DFT results

Calculations on PbSnSeTe in R-3m with vdW-DF-cx yield a computed HOMO-LUMO energy gap ΔE_HL of 0.126 eV.
With DD-RSH-CAM, we obtain for Sn at the vanadium position in Sr₂VN₃ in C2/c, no. 15 (1 in 4) a computed HOMO-LUMO energy gap ΔE_HL of 0.000 eV, a total magnetization of the cell of 1 μ_B and a maximum spin magnetic moment on a single atom of 0.303 μ_B.
Calculations on Ir at the Hf position in tetragonal perovskite SrHfO₃ (1 in 8) with HISS yield a computed HOMO-LUMO energy gap ΔE_HL of 2.640 eV, a total magnetization of the cell of 1 μ_B and a maximum spin magnetic moment on a single atom of 0.625 μ_B.
Calculations on Pd at the Sb position (site 2 of 2) in hexagonal GeSb₄Te₇ (1 in 16) with rVV10 (remark: doubtful: the moment doesn't fit the electron count, so bands are partly filled on this k-mesh) yield a computed HOMO-LUMO energy gap ΔE_HL of 0.000 eV.
With SCAN+rVV10, we obtain for a neutral Se-on-Cr antisite (next to 3 S and 3 Se) in Cr2S3Se in P3m1 (24-atom cell) (remark: doubtful: the cells may be in different spin or electronic states, so their differences needn't come from the stated change) a computed HOMO-LUMO energy gap ΔE_HL of 0.000 eV.
Calculations on Hf at the vanadium position in NaAgV₂O₄F₄ in P2/c, no. 13 (1 in 8) with PBE0 yield a computed HOMO-LUMO energy gap ΔE_HL of 2.100 eV, a total magnetization of the cell of 1 μ_B and a maximum spin magnetic moment on a single atom of 0.380 μ_B.
With HSE06+D3(BJ), we obtain for Sb at the Te position in Mo₃S₃Se₂Te in P3m1, no. 156 (1 in 4) a computed HOMO-LUMO energy gap ΔE_HL of 0.000 eV.
With sX-LDA, we obtain for Bi₂O₂Te in I4/mmm, no. 139 a computed HOMO-LUMO energy gap ΔE_HL of 0.093 eV.
With DFT-PBEsol, we obtain for As substituting for Te (next to 1 Ti and 2 Zr) in a sheet of Zr3TiTe8 (1 in 24) a computed HOMO-LUMO energy gap ΔE_HL of 0.000 eV.
With PBE0, we obtain for Fe at the Ni position in La₂NiRuO₆ in P2₁/c, no. 14 (1 in 4) (remark: doubtful: the k-mesh, or the interpolation on it, may be too coarse) a computed HOMO-LUMO energy gap ΔE_HL of 0.399 eV.
With DFT-PBEsol, we obtain for Cd₄HgSeTe₄ in Cm, no. 8 a computed HOMO-LUMO energy gap ΔE_HL of 0.000 eV.
With WC, we obtain for a neutral Hg-on-S antisite defect (site 1 of 5) in CdHg₃ZnS₅ in Cm, no. 8 (30-atom cell) a computed HOMO-LUMO energy gap ΔE_HL of 0.000 eV.
Calculations on a neutral Ne interstitial in Cd4Hg2S5Se in P3m1 (36-atom cell) with DFT-PBEsol yield a computed HOMO-LUMO energy gap ΔE_HL of 0.021 eV.
Calculations on Cd₂Hg₂ZnTe₅ in I4̄m2, no. 119 with DFT (LDA) yield a computed HOMO-LUMO energy gap ΔE_HL of 0.034 eV.
With DFT-HSE06, we obtain for Sn at the Al position (next to 4 Sb) in In₄Al₃As₂Sb₅ in Cm, no. 8 (1 in 9) a computed HOMO-LUMO energy gap ΔE_HL of 0.000 eV.
With r2SCAN+D3(BJ)-ATM, we obtain for a neutral As vacancy (next to 4 Ga) in InGa₂AsSb₂ in Pm, no. 6 (24-atom cell) a computed HOMO-LUMO energy gap ΔE_HL of 0.000 eV.